DFT results

Within r²SCAN, hexagonal Mn$_4$AlC$_3$ (space group No. 194) is found to have a volume of 10.1 Å³ per atom.